Crystal	Case	Functional	Remark	Average adsorption energy per F atom relative to HF(g) − ½ H2(g), negative if exothermic [eV]
layer of atomically adsorbed F on the Al-terminated RuAl(100) face	F areal density 9.8 atoms nm⁻²	BEEF-vdW on rescaled rev-vdW-DF2 geometries	the same calculation in rev-vdW-DF2 missed its lab check on pure metals	-1.72
atomic F adlayer on the Al/Ir-terminated IrAl(110) surface	F areal density 5.9 atoms nm⁻²	r2SCAN+rVV10 on rescaled rev-vdW-DF2 geometries	the same calculation in rev-vdW-DF2 missed its lab check on pure metals	-0.89